rev-vdW-DF2 run on otherwise uncovered (001) face of silicon in its 2×1 reconstruction, band of the Sn-H stretch of SnH bonded to three Si (one mode per cell) at the reacting site before the step Cl* + H* → HCl(g) (at neighbouring atoms of two dimers in one row (Si-Cl and Sn-H)), 2.4 nm² cell finished: harmonic vibrational frequency = 1776 cm⁻¹
r²SCAN+rVV10 run on amorphous SiO2 with 4.1 OH per nm², gain peak (mostly the O-H stretch of hydrogen-bonded OH bonded to Si; the lower in wavenumber of 2 such) in the infrared difference spectrum (after less before, reacting groups only, field normal to the surface, 20 cm-1 line width) of the step O-H* + O-Hf(C5H5)(NMe2)2* → (O)2Hf(C5H5)(NMe2)* + HNMe2 (earlier: HfCp(NMe2)3 binds at O-H and loses NMe2 as HNMe2), 1.5 nm² cell (remark: such values missed their lab check in r2SCAN+rVV10; one small patch, and a learned potential made the glass; the product may have lower forms) finished: harmonic vibrational frequency = 3171 cm⁻¹
r²SCAN+rVV10 run on (0001) face of beta-Si₃N₄ carrying 6.0 NH₂ sites and 6.0 NH sites per nm², band of the antisymmetric C-H stretch of CH3 bonded to N (the higher in wavenumber of 2 such; 3 modes per cell) at the reacting site after the step N-H* + SiMe2(NMe2)2 → N-SiMe(NMe2)2* + CH4, 1.5 nm² cell (remark: such values missed their lab check in r2SCAN+rVV10; the product may have lower forms) finished: intensity-weighted mean harmonic frequency = 3096 cm⁻¹, anharmonicity-corrected wavenumber (Morse model) = 2963 cm⁻¹, harmonic wavenumber with deuterium substituted for hydrogen = 2289 cm⁻¹